Relaxed structures from a DFT study of Ge on As's site at the As core of the perfect 60° dislocation in GaAs (F-43m)

They can include metastable forms and reference structures, such as a clean host or a free molecule. Learned potentials proposed many of the starting structures, and made any amorphous part.

The defect in the dipole's cell (As287Ga288Ge, charge -1), relaxed in r2SCAN:
576
Lattice="18.9511 -19.7375 -0.8986 22.6495 19.7375 0.508 0 0 16.0337" pbc="T T T"
As 24.825 -0.433 -0.23
As 23.017 -3.71 0.012
Ga 18.329 -2.883 0
Ga 25.32 -2.87 0.013
Ga 23.181 -6.174 0.141
As 16.095 -3.754 0.09
As 20.65 -16.865 0.21
Ga 23.035 -16.033 0.204
As 23.195 -13.563 0.235
Ga 25.561 -12.77 0.249
As 25.61 -10.277 0.229
Ga 20.931 -9.455 0.222
As 20.876 -6.994 0.164
As 27.959 -6.919 0.204
Ga 16.267 -6.19 0.226
As 30.336 -3.433 0.188
Ga 16.127 -16.036 0.269
As 16.279 -13.583 0.328
Ga 18.585 -12.743 0.266
As 18.626 -10.288 0.268
Ga 27.955 -9.44 0.267
Ga 30.299 -5.991 0.27
Ga 14.072 -9.475 0.388
As 14.012 -7.057 0.394
As 11.787 -10.286 0.514
Ga 11.641 -2.896 0.475
Ga 32.875 -2.737 0.494
Ge 11.112 -0.517 0.536
Ga 9.473 -6.352 0.624
As 7.162 -7.049 0.727
As 9.491 -3.979 0.745
As 40.424 -0.439 0.664
As 33.501 -0.316 0.738
Ga 35.913 0.446 0.694
As 36.463 2.869 0.838
Ga 5.162 -2.861 0.876
Ga 8.165 0.319 1.033
Ga 1.198 0.437 1.048
Ga 32.139 3.973 1.008
Ga 34.447 7.048 0.962
As 5.713 -0.456 1.074
As 8.836 2.741 1.132
As 29.902 3.113 1.143
As 32.133 6.361 1.061
Ga 11.364 3.435 1.235
As 11.32 6.001 1.241
Ga 27.561 7.077 1.24
Ga 29.814 10.284 1.165
Ga 13.649 6.925 1.318
As 13.658 9.449 1.271
As 27.522 9.495 1.258
Ga 16.001 10.273 1.345
Ga 25.328 13.585 1.341
As 16.245 2.825 1.449
Ga 25.442 3.743 1.41
As 18.402 6.149 1.402
As 25.313 6.188 1.352
Ga 20.706 6.979 1.4
As 20.667 9.441 1.374
Ga 22.971 10.279 1.351
As 23.024 12.734 1.38
As 16.063 12.762 1.353
Ga 18.423 13.557 1.396
As 25.496 16.033 1.422
As 14.453 -0.566 1.517
As 23.209 2.859 1.501
Ga 18.543 3.679 1.485
As 18.619 16.021 1.458
Ga 20.995 16.863 1.466
As 21.366 -0.443 1.749
Ga 16.664 0.369 1.674
Ga 23.619 0.42 1.731
As 28.275 -0.355 1.771
As 19.52 -3.72 2.026
Ga 21.793 -2.884 1.986
As 26.605 -3.656 2.062
Ga 14.928 -2.932 2.087
Ga 28.948 -2.769 2.12
Ga 30.268 0.908 2.067
Ga 19.543 -16.026 2.221
Ga 22.046 -12.738 2.239
As 22.096 -10.272 2.228
Ga 24.426 -9.456 2.223
As 17.422 -7.016 2.23
As 24.391 -6.979 2.161
Ga 19.699 -6.173 2.161
Ga 26.716 -6.137 2.184
As 17.203 -16.885 2.259
As 19.714 -13.567 2.262
Ga 15.185 -12.728 2.347
As 29.12 -10.318 2.29
Ga 17.486 -9.46 2.277
As 31.475 -6.885 2.305
As 15.201 -10.296 2.377
Ga 12.875 -6.268 2.423
As 12.748 -3.869 2.407
Ga 10.64 -9.515 2.542
Ga 33.852 -6.121 2.452
As 34.013 -3.636 2.505
As 10.613 -7.12 2.599
Ga 36.449 -2.862 2.569
As 36.968 -0.432 2.687
Ga 39.352 0.42 2.678
Ga 6.076 -6.204 2.755
Ga 8.469 -3.1 2.78
Ga 32.569 0.732 2.787
As 6.161 -3.776 2.855
Ga 35.465 3.791 2.863
As 35.542 6.213 2.944
As 2.266 -0.42 3.047
As 33.173 3.087 2.98
As 9.068 -0.73 3.078
Ga 4.651 0.424 3.066
As 5.212 2.854 3.103
Ga 7.665 3.612 3.127
Ga 30.997 7.119 3.089
As 30.965 9.518 3.147
Ga 28.76 3.907 3.165
As 7.766 6.109 3.158
As 28.718 6.313 3.227
Ga 10.145 6.887 3.223
As 12.664 2.692 3.286
As 14.876 6.117 3.346
As 24.112 9.455 3.347
Ga 12.487 10.319 3.254
Ga 26.393 10.307 3.278
As 26.426 12.741 3.328
Ga 13.133 0.213 3.38
As 26.597 2.915 3.42
Ga 14.98 3.625 3.409
As 21.881 6.158 3.409
Ga 17.201 6.961 3.392
Ga 24.159 7.007 3.36
As 17.177 9.441 3.358
Ga 19.506 10.261 3.378
As 19.569 12.727 3.397
Ga 21.898 13.562 3.394
Ga 24.43 16.886 3.441
As 19.763 2.853 3.515
Ga 22.034 3.701 3.489
As 22.093 16.02 3.461
As 17.907 -0.453 3.722
Ga 20.16 0.406 3.714
Ga 27.043 0.499 3.722
As 24.825 -0.433 3.778
As 23.017 -3.711 4.021
Ga 18.337 -2.886 4.011
Ga 25.321 -2.871 4.022
Ga 23.182 -6.174 4.149
As 16.104 -3.763 4.103
As 20.65 -16.864 4.217
Ga 23.035 -16.033 4.21
As 23.195 -13.563 4.242
As 25.61 -10.277 4.237
Ga 20.931 -9.455 4.23
As 20.876 -6.995 4.172
As 27.959 -6.92 4.213
Ga 16.27 -6.199 4.237
As 30.336 -3.434 4.196
Ga 16.127 -16.036 4.277
As 16.279 -13.582 4.336
Ga 25.56 -12.77 4.256
Ga 18.584 -12.743 4.274
As 18.626 -10.288 4.276
Ga 27.955 -9.442 4.275
Ga 30.299 -5.991 4.278
Ga 14.074 -9.484 4.401
As 14.016 -7.066 4.408
Ga 11.656 -3.032 4.43
As 11.146 -0.655 4.403
As 11.787 -10.288 4.522
Ga 32.874 -2.737 4.502
Ga 9.477 -6.364 4.632
As 7.163 -7.048 4.735
As 40.423 -0.439 4.673
As 33.501 -0.317 4.746
Ga 35.912 0.447 4.702
As 9.471 -3.983 4.755
As 36.462 2.869 4.847
Ga 5.173 -2.859 4.883
Ga 32.139 3.972 5.017
Ga 34.447 7.046 4.971
As 5.711 -0.444 5.076
Ga 8.148 0.315 5.065
Ga 1.197 0.438 5.055
As 8.826 2.736 5.142
As 32.133 6.36 5.069
As 29.902 3.113 5.151
As 11.316 5.996 5.249
Ga 27.562 7.078 5.248
Ga 29.816 10.284 5.174
Ga 11.36 3.437 5.257
Ga 13.65 6.916 5.327
As 13.656 9.442 5.279
As 27.523 9.496 5.266
Ga 25.332 13.588 5.349
Ga 25.443 3.744 5.419
As 18.402 6.147 5.411
As 25.313 6.188 5.36
Ga 20.707 6.979 5.409
As 20.667 9.441 5.383
Ga 15.999 10.268 5.353
Ga 22.971 10.28 5.359
As 23.026 12.736 5.389
As 16.061 12.758 5.361
Ga 18.421 13.555 5.404
As 25.502 16.038 5.429
As 14.441 -0.557 5.54
As 16.248 2.825 5.461
As 23.21 2.859 5.509
Ga 18.548 3.679 5.493
As 18.618 16.02 5.467
Ga 20.993 16.862 5.475
Ga 16.668 0.373 5.672
Ga 23.621 0.42 5.74
As 21.369 -0.444 5.758
As 28.277 -0.356 5.779
As 19.524 -3.721 6.037
Ga 21.797 -2.885 5.996
As 26.605 -3.656 6.07
Ga 14.934 -2.933 6.087
Ga 28.948 -2.769 6.128
Ga 30.269 0.908 6.075
Ga 19.542 -16.026 6.229
Ga 22.045 -12.738 6.247
As 22.096 -10.272 6.236
Ga 24.426 -9.456 6.231
As 17.425 -7.019 6.241
As 24.391 -6.979 6.169
Ga 19.701 -6.175 6.17
Ga 26.717 -6.137 6.192
As 17.203 -16.885 6.267
As 19.714 -13.567 6.27
As 29.119 -10.321 6.298
Ga 17.488 -9.463 6.287
As 31.475 -6.887 6.313
Ga 15.186 -12.731 6.357
As 15.203 -10.299 6.39
Ga 12.875 -6.266 6.429
As 12.751 -3.856 6.424
Ga 10.642 -9.517 6.55
Ga 33.852 -6.123 6.46
As 34.012 -3.637 6.512
As 10.615 -7.121 6.61
Ga 36.448 -2.863 6.577
As 36.966 -0.432 6.694
Ga 39.349 0.42 6.684
Ga 6.077 -6.206 6.764
Ga 8.464 -3.096 6.803
Ga 32.57 0.732 6.796
As 6.159 -3.776 6.866
Ga 35.465 3.791 6.871
As 33.173 3.087 6.989
As 35.542 6.212 6.954
As 9.047 -0.728 7.107
As 2.269 -0.419 7.053
Ga 4.654 0.43 7.079
As 5.21 2.859 7.112
Ga 7.662 3.613 7.142
Ga 30.998 7.119 7.097
Ga 28.76 3.908 7.173
As 7.764 6.108 7.167
As 28.719 6.314 7.235
Ga 10.144 6.883 7.234
As 30.967 9.519 7.156
As 12.667 2.696 7.305
Ga 12.487 10.316 7.262
Ga 26.394 10.307 7.287
As 26.426 12.742 7.337
Ga 13.148 0.221 7.425
As 26.598 2.915 7.429
Ga 14.985 3.626 7.423
As 14.877 6.117 7.357
As 21.881 6.158 7.418
Ga 17.203 6.961 7.401
Ga 24.159 7.007 7.368
As 17.177 9.441 7.367
As 24.112 9.456 7.355
Ga 19.506 10.261 7.387
As 19.569 12.727 7.405
Ga 21.899 13.562 7.402
Ga 24.432 16.887 7.448
As 19.764 2.854 7.524
Ga 22.036 3.701 7.497
As 22.095 16.02 7.468
As 17.9 -0.451 7.725
Ga 20.158 0.406 7.718
Ga 27.046 0.5 7.73
As 24.829 -0.434 7.786
As 23.019 -3.711 8.03
Ga 18.336 -2.885 8.018
Ga 25.323 -2.871 8.03
As 16.101 -3.759 8.11
As 20.649 -16.864 8.225
Ga 23.032 -16.03 8.221
As 25.609 -10.276 8.245
Ga 20.932 -9.457 8.24
As 20.878 -6.996 8.182
As 27.958 -6.919 8.22
Ga 16.271 -6.197 8.245
Ga 23.183 -6.174 8.158
As 30.336 -3.433 8.204
Ga 16.127 -16.038 8.286
As 16.28 -13.584 8.346
As 23.194 -13.561 8.25
Ga 25.559 -12.77 8.265
Ga 18.585 -12.744 8.283
As 18.628 -10.289 8.286
Ga 27.955 -9.44 8.282
Ga 30.299 -5.991 8.286
Ga 14.073 -9.478 8.408
As 14.014 -7.058 8.417
Ga 11.646 -3.02 8.448
As 11.138 -0.644 8.404
As 11.787 -10.286 8.532
Ga 32.874 -2.738 8.51
Ga 9.478 -6.365 8.644
As 7.164 -7.047 8.745
As 40.42 -0.439 8.678
Ga 35.913 0.446 8.711
As 9.469 -3.985 8.77
As 33.501 -0.317 8.755
Ga 5.172 -2.857 8.897
As 36.463 2.868 8.855
Ga 32.139 3.973 9.025
Ga 34.447 7.047 8.98
As 5.707 -0.441 9.088
Ga 8.141 0.32 9.097
Ga 1.193 0.439 9.06
As 32.133 6.361 9.078
As 8.826 2.739 9.154
As 29.902 3.114 9.16
Ga 29.817 10.284 9.183
Ga 11.362 3.44 9.277
As 11.316 5.998 9.261
Ga 13.65 6.918 9.338
Ga 27.562 7.078 9.257
As 13.656 9.443 9.287
As 27.524 9.497 9.275
Ga 25.444 3.744 9.427
As 18.404 6.149 9.42
As 25.314 6.189 9.368
Ga 20.708 6.98 9.417
As 20.668 9.442 9.391
Ga 16 10.269 9.362
Ga 22.972 10.281 9.367
As 23.027 12.737 9.397
As 16.061 12.759 9.368
Ga 18.421 13.556 9.412
Ga 25.332 13.588 9.358
As 25.502 16.039 9.438
As 16.252 2.829 9.473
As 23.211 2.86 9.517
Ga 18.552 3.681 9.503
As 18.617 16.02 9.474
Ga 20.993 16.862 9.482
As 14.449 -0.549 9.555
Ga 16.676 0.378 9.683
Ga 23.623 0.421 9.744
As 21.371 -0.443 9.761
As 28.276 -0.355 9.789
As 19.522 -3.72 10.044
Ga 21.796 -2.884 10.003
As 26.606 -3.656 10.079
Ga 14.931 -2.932 10.097
Ga 28.949 -2.769 10.137
Ga 30.269 0.909 10.085
Ga 19.543 -16.027 10.239
As 22.097 -10.272 10.246
Ga 24.427 -9.456 10.24
As 17.424 -7.017 10.248
As 24.392 -6.979 10.178
Ga 19.701 -6.174 10.177
Ga 26.717 -6.137 10.201
As 17.204 -16.886 10.276
As 19.715 -13.568 10.28
Ga 22.046 -12.739 10.258
As 29.118 -10.314 10.304
Ga 17.487 -9.461 10.295
As 31.475 -6.885 10.321
Ga 15.185 -12.728 10.365
As 15.202 -10.295 10.397
Ga 12.873 -6.257 10.439
As 12.745 -3.845 10.439
Ga 33.852 -6.121 10.468
As 34.012 -3.636 10.521
Ga 10.642 -9.514 10.56
As 10.615 -7.117 10.623
Ga 36.449 -2.862 10.585
As 36.968 -0.432 10.703
Ga 39.352 0.419 10.694
Ga 6.078 -6.203 10.775
Ga 8.469 -3.088 10.821
Ga 32.57 0.732 10.804
As 6.162 -3.773 10.876
Ga 35.465 3.791 10.88
As 33.173 3.087 10.998
As 35.542 6.213 10.962
As 9.047 -0.72 11.13
As 2.258 -0.418 11.057
Ga 4.636 0.433 11.085
As 5.209 2.86 11.12
Ga 30.998 7.12 11.106
Ga 7.662 3.614 11.157
Ga 28.76 3.909 11.182
As 7.763 6.11 11.174
As 28.719 6.315 11.244
Ga 10.141 6.893 11.243
As 30.967 9.52 11.165
As 12.668 2.698 11.319
Ga 12.487 10.32 11.27
Ga 26.395 10.309 11.296
As 26.428 12.743 11.346
Ga 13.16 0.22 11.45
As 26.598 2.916 11.437
Ga 14.985 3.63 11.435
As 14.878 6.12 11.366
As 21.883 6.16 11.426
Ga 17.204 6.964 11.411
Ga 24.161 7.008 11.376
As 17.178 9.443 11.375
As 24.114 9.457 11.364
Ga 19.507 10.262 11.395
As 19.569 12.728 11.414
Ga 21.899 13.563 11.411
As 19.767 2.856 11.533
Ga 22.038 3.703 11.505
As 22.093 16.02 11.476
Ga 24.43 16.886 11.457
As 17.913 -0.448 11.731
Ga 20.166 0.408 11.722
Ga 27.043 0.5 11.74
As 24.825 -0.433 11.795
As 23.017 -3.71 12.038
Ga 18.334 -2.882 12.026
Ga 25.321 -2.87 12.039
As 16.1 -3.755 12.12
As 20.65 -16.865 12.235
Ga 23.035 -16.034 12.232
Ga 20.931 -9.455 12.248
As 20.877 -6.995 12.19
As 27.959 -6.919 12.229
Ga 23.182 -6.174 12.166
As 30.337 -3.433 12.213
Ga 16.127 -16.037 12.294
As 23.196 -13.564 12.261
Ga 25.561 -12.769 12.275
Ga 18.585 -12.743 12.292
As 18.627 -10.288 12.294
As 25.61 -10.276 12.254
Ga 27.955 -9.44 12.292
Ga 16.269 -6.193 12.251
Ga 30.3 -5.991 12.295
As 16.279 -13.583 12.354
Ga 14.072 -9.473 12.416
As 14.012 -7.052 12.426
As 11.145 -0.635 12.427
As 11.788 -10.285 12.54
Ga 11.644 -3.014 12.478
Ga 32.875 -2.737 12.519
Ga 9.477 -6.355 12.656
As 40.424 -0.439 12.689
Ga 35.913 0.446 12.719
As 7.164 -7.046 12.755
As 9.463 -3.976 12.792
As 33.502 -0.317 12.763
Ga 5.17 -2.859 12.907
As 36.463 2.869 12.864
Ga 32.139 3.973 13.033
Ga 34.447 7.048 12.988
As 5.684 -0.44 13.087
Ga 8.104 0.309 13.123
Ga 1.198 0.438 13.073
As 32.133 6.361 13.086
As 8.824 2.732 13.16
As 29.902 3.114 13.168
Ga 29.816 10.286 13.192
Ga 11.362 3.46 13.285
As 11.314 6.011 13.264
Ga 13.651 6.925 13.346
Ga 27.562 7.079 13.266
As 13.657 9.449 13.295
As 27.524 9.497 13.284
Ga 25.443 3.744 13.436
As 18.406 6.154 13.429
As 25.314 6.189 13.377
Ga 20.71 6.983 13.425
As 20.669 9.444 13.399
Ga 16.001 10.273 13.37
Ga 22.973 10.281 13.375
As 23.026 12.737 13.405
As 16.062 12.762 13.377
Ga 18.423 13.557 13.421
Ga 25.331 13.589 13.366
As 25.5 16.038 13.445
As 16.254 2.836 13.482
As 23.21 2.86 13.526
Ga 18.552 3.686 13.51
As 18.618 16.021 13.483
Ga 20.994 16.862 13.491
As 14.471 -0.533 13.563
Ga 16.689 0.385 13.687
As 21.366 -0.442 13.773
As 28.276 -0.355 13.797
Ga 23.619 0.42 13.756
Ga 21.794 -2.883 14.011
As 19.52 -3.719 14.052
As 26.605 -3.656 14.087
Ga 14.916 -2.922 14.1
Ga 28.948 -2.769 14.145
Ga 30.269 0.909 14.093
Ga 19.543 -16.027 14.247
Ga 24.427 -9.456 14.249
As 24.391 -6.978 14.186
Ga 19.699 -6.173 14.186
Ga 26.717 -6.137 14.21
As 17.204 -16.885 14.285
As 19.715 -13.568 14.288
Ga 22.046 -12.739 14.265
As 22.097 -10.272 14.254
As 29.119 -10.316 14.315
Ga 17.486 -9.459 14.303
As 17.422 -7.015 14.256
As 31.476 -6.884 14.33
Ga 15.185 -12.728 14.372
As 15.202 -10.295 14.403
Ga 12.872 -6.235 14.448
Ga 33.853 -6.121 14.477
As 12.735 -3.827 14.475
As 34.013 -3.636 14.53
Ga 10.643 -9.51 14.567
As 10.618 -7.115 14.63
Ga 36.45 -2.862 14.594
As 36.968 -0.432 14.712
Ga 39.352 0.42 14.703
Ga 6.073 -6.204 14.783
Ga 8.453 -3.055 14.841
Ga 32.57 0.732 14.812
As 6.158 -3.779 14.885
Ga 35.465 3.791 14.888
As 33.173 3.087 15.006
As 35.542 6.213 14.97
As 9.088 -0.715 15.095
As 2.267 -0.419 15.071
Ga 4.653 0.424 15.108
As 5.213 2.855 15.131
Ga 30.998 7.121 15.114
Ga 7.666 3.615 15.158
Ga 28.76 3.909 15.19
As 7.765 6.111 15.184
As 30.968 9.521 15.173
As 12.677 2.717 15.301
As 28.719 6.315 15.252
Ga 10.145 6.891 15.255
Ga 12.488 10.32 15.28
Ga 26.392 10.306 15.304
Ga 13.068 0.199 15.401
As 26.598 2.916 15.446
Ga 14.979 3.647 15.435
As 14.884 6.136 15.373
As 21.881 6.159 15.435
Ga 17.207 6.973 15.418
Ga 24.158 7.007 15.385
As 17.182 9.45 15.383
As 24.111 9.455 15.372
Ga 19.509 10.267 15.404
As 19.571 12.732 15.422
As 26.424 12.74 15.354
Ga 21.9 13.565 15.419
As 19.763 2.855 15.541
Ga 22.035 3.702 15.515
As 22.094 16.021 15.485
Ga 24.431 16.887 15.466
As 17.901 -0.448 15.748
Ga 20.156 0.407 15.737
Ga 27.043 0.5 15.748
